{"formula": "δ-MoN", "sg": "P6_3mc", "case": "pressure: 10 GPa, input structure: P63mc", "xc": "PW91", "remark": "doubtful: it includes the strain energy of another functional's geometry", "enthalpy relative to the NiAs-type phase [meV/atom]": -10.67}